Simulation summary

Crystal  Space group  Theory  Remark  K/G  Longitudinal speed of sound [km s⁻¹]  Shear-wave speed cs [km s⁻¹]  Debye sound velocity vD [km s⁻¹]  ΘD [K]  Minimum phonon thermal conductivity [W/(m·K)]
Y₃Co₂Pd  P4/mmm, #123  r²SCAN  metallic, and in good metals electrons carry most of the heat  1.79  4.63  2.62  2.91  319  0.74
VNi₅  C2/m, #12  r²SCAN  metallic, and in good metals electrons carry most of the heat  2.33  6.42  3.36  3.75  507  1.5
Sm₂ReC₂  Pnma, #62  r²SCAN  metallic, and in good metals electrons carry most of the heat  1.77  4.70  2.67  2.97  340  0.83
In₄AsP₃  P4̄3m, #215  r2SCAN+rVV10  -  2.09  4.72  2.55  2.85  286  0.62